Compound, Symmetry, Case, Theory, Remark, "Δρ⊥/ρ0 (orbital, averaged over three axes, Bλ = 100 T·nm) [%]", "Δρ⊥/ρ0 (orbital, averaged over three axes, Bλ = 1000 T·nm) [%]", Three-axis-averaged longitudinal orbital magnetoresistance at Bλ = 100 T·nm [%], Three-axis-averaged longitudinal orbital magnetoresistance at Bλ = 1000 T·nm [%]
Mo3NiB3, #63, "r2SCAN-relaxed structure, a < b < c", LAK + Boltzmann transport with a constant mean free path, not checked against measurements, 2.1, 43, 0.97, 18
LaAuSb, #194, after r2SCAN structural relaxation, LAK + Boltzmann transport with a constant mean free path, "not checked against measurements; without dispersion, so weakly bound layers or chains may lie too far apart; its Fermi surface is small, so slight doping could change this greatly", 16, 380, 5.5, 29
epsilon-ZrH2, I4/mmm, r2SCAN structure, r2SCAN + Boltzmann transport with a constant mean free path, not checked against measurements, 1.6, 72, 0.89, 25
La3PbC, Pm-3m, r2SCAN structure, HSE06 + Boltzmann transport with a constant mean free path, not checked against measurements, 0.75, 17, 0.19, 1.9
Sc5Ge3, #193, after r2SCAN structural relaxation, r2SCAN + Boltzmann transport with a constant mean free path, not checked against measurements, 1.9, 46, 0.75, 15
CdI2-type hafnium(IV) telluride, -, after r2SCAN structural relaxation, LAK + Boltzmann transport with a constant mean free path, "not checked against measurements; without dispersion, so weakly bound layers or chains may lie too far apart; its Fermi surface is small, so slight doping could change this greatly; it has a gap, or nearly one, in some functional, so may be no metal; the lattice has imaginary phonons at 295 K in one or more functionals", 6.9, 270, 1.6, 22
LiCaSn, #187, after r2SCAN structural relaxation, r2SCAN + Boltzmann transport with a constant mean free path, not checked against measurements, 1.2, 32, 0.17, 1.7
full-Heusler LiRhGa2, -, after r2SCAN structural relaxation, r2SCAN + Boltzmann transport with a constant mean free path, not checked against measurements, 0.44, 15, 0.27, 10
LaMg2Ni, Cmcm, "r2SCAN structure, axes a < c < b", HSE06 + Boltzmann transport with a constant mean free path, not checked against measurements, 3.6, 86, 1.9, 33
LaPdAs, P63/mmc, r2SCAN structure, LAK + Boltzmann transport with a constant mean free path, "not checked against measurements; its Fermi surface is small, so slight doping could change this greatly", 2.5, 150, 0.078, 1.3
Nb3Te, #223, after r2SCAN structural relaxation, r2SCAN + Boltzmann transport with a constant mean free path, not checked against measurements, 1.7, 36, 0.31, 4.6
LaRhIn, #189, after r2SCAN structural relaxation, HSE06 + Boltzmann transport with a constant mean free path, not checked against measurements, 2.8, 65, 1.5, 29
Ca2Cu2Ga, #71, "r2SCAN-relaxed structure, a < b < c", LAK + Boltzmann transport with a constant mean free path, not checked against measurements, 1.7, 51, 0.83, 18
LaPtGa, #62, "structure optimized with r2SCAN, axes chosen so that c > a > b", LAK + Boltzmann transport with a constant mean free path, not checked against measurements, 3.1, 74, 1.9, 33
SrAl2Si2, #164, after r2SCAN structural relaxation, r2SCAN + SOC + Boltzmann transport with a constant mean free path, not checked against measurements, 3.3, 140, 0.99, 16
Sr2Pt2Cd, #71, "r2SCAN-relaxed structure, a < b < c", LAK + Boltzmann transport with a constant mean free path, not checked against measurements, 0.89, 30, 0.42, 12
D024 HfPt3, P63/mmc, r2SCAN structure, LAK + Boltzmann transport with a constant mean free path, not checked against measurements, 1.5, 69, 0.26, 5.3
Pd3B, #62, "r2SCAN cell and atomic positions, with b > a > c", r2SCAN + SOC + Boltzmann transport with a constant mean free path, not checked against measurements, 3.2, 58, 1.2, 20
α-LiBi, -, after r2SCAN structural relaxation, r2SCAN + SOC + Boltzmann transport with a constant mean free path, not checked against measurements, 0.78, 29, 0.14, 5.0
Hf4Al3, #191, after r2SCAN structural relaxation, LAK + Boltzmann transport with a constant mean free path, not checked against measurements, 2.0, 41, 0.72, 21
LaPt2Si2, P4/nmm, r2SCAN structure, r2SCAN + Boltzmann transport with a constant mean free path, not checked against measurements, 2.5, 60, 0.97, 16
Nb3Bi, Pm-3n, r2SCAN structure, PBEsol + Boltzmann transport with a constant mean free path, not checked against measurements, 6.1, 110, 2.5, 27
SnMo6Se8, #148, after r2SCAN structural relaxation, PBEsol + Boltzmann transport with a constant mean free path, not checked against measurements, 2.5, 73, 1.2, 20
YCu4Al8, I4/mmm, r2SCAN structure, PBEsol + Boltzmann transport with a constant mean free path, not checked against measurements, 3.6, 84, 1.7, 24